First-principles data

According to DFT (LDA), the (110) surface of Ba2AuP [Fm-3m] (13.8 Å film) has an ionization potential of 3.3 eV. At the DFT-r2SCAN level, the (001) surface of BaNCOI [Pnma] (5.9 Å film) shows an ionization potential of 6.6 eV. At the DFT-r2SCAN level, a (11-20) film of In4P3Sb (about 11 Å thick ({110} on the underlying cubic axes), with Bi for the outermost Sb) shows an ionization potential of 4.9 eV. At the DFT-PBEsol level, the (001) facet of GeKTe3 [P-1] (13.0 Å slab) shows an ionization potential of 3.8 eV. According to DFT-r2SCAN, the (11-20) facet of CdMgSSe [P3m1] (4.2 Å slab) has an ionization potential of 6.6 eV. At the MS1 level, the (010) surface of TlHgCl3 [Pnma] (8.6 Å film) shows an ionization potential of 6.8 eV. At the DFT-PBEsol level, the (010) surface of MgCd2Zn2S5 [Cm] (3.9 Å film) shows an ionization potential of 6.2 eV. At the optB88-vdW level, the (110) surface of SrWO4 [Cmc21] (11.2 Å film) (remark: doubtful: the cells may differ in a second way, such as a distortion that only some of them made, so their differences needn't come from the stated change) shows an ionization potential of 6.4 eV. At the DFT-r2SCAN level, a free-standing 2D crystal of Pt2S2Se4Sn [C2/m] (2 ML) shows an ionization potential of 5.9 eV. At the MS2 level, the (11-20) facet of barium titanium selenide [P3m1] (6.8 Å slab) shows an ionization potential of 5.1 eV. According to PBEsol+D3, the (100) facet of As2CaHgSr [Cmc21] (8.7 Å slab) has an ionization potential of 3.7 eV. According to DFT-r2SCAN, the (101) facet of BrCl2RbSr [P4/mbm] (7.0 Å slab) (remark: doubtful: the cells may differ in a second way, such as a distortion that only some of them made, so their differences needn't come from the stated change) has an ionization potential of 6.2 eV. At the DFT-HSE06 level, a neutral P vacancy (site 4 of 5) in a sheet of AsP5 (30-atom cell) (remark: doubtful) shows an ionization potential of 5.6 eV. According to DFT-PBEsol, the (001) facet of CuO8P2Sr2 [C2/m] (6.3 Å slab) (remark: not the ground state) has an ionization potential of 5.4 eV. At the r2SCAN+rVV10 level, the (100) facet of AlMg2NaS4 [I-42m] (9.0 Å slab) shows an ionization potential of 6.3 eV. At the DFT-r2SCAN level, the (100) surface of SrAs [Immm] (11.4 Å film) shows an ionization potential of 3.0 eV.